Simulation summary

compound & space group & system & theory & calculated energy band gap [eV] \\
\hline
tetragonal Bi1 O6 Sr2 Ta1 & No. 123 & at 6 GPa & PBE & 0.0 \\